Sr2BiVO6 (Cmc21)
functional: r2SCAN meta-GGA
static dielectric constant: 12

Ba5Hf4S13 (I4/mmm)
functional: r²SCAN and r²SCAN+rVV10
static dielectric constant: 49

CaSiTeO6 (P312)
functional: r2SCAN meta-GGA
static dielectric constant: 9

normal spinel Mg2TiO4
functional: r2SCAN meta-GGA
static dielectric constant: 10
measured: static permittivity = 16 (ceramic)

M-LiTa3O8
functional: r2SCAN meta-GGA
static dielectric constant: 27

Ba2Zn2O2TeSe (P3m1)
functional: r2SCAN meta-GGA
static dielectric constant: 12

Ba3Si2B6O16 (P-1)
functional: r2SCAN meta-GGA
static dielectric constant: 8

NaInP2O7 (P21/c)
functional: r2SCAN meta-GGA
static dielectric constant: 7

Mg2ScSbO6 (R3)
functional: r2SCAN meta-GGA
static dielectric constant: 12

C7H6N4Zn (C2/c)
functional: r²SCAN and r²SCAN+rVV10
static dielectric constant: 3

NdSe2 (P21/c)
functional: r²SCAN and r²SCAN+rVV10
static dielectric constant: 32

LaSeF (P63/mmc)
functional: r2SCAN meta-GGA
static dielectric constant: 19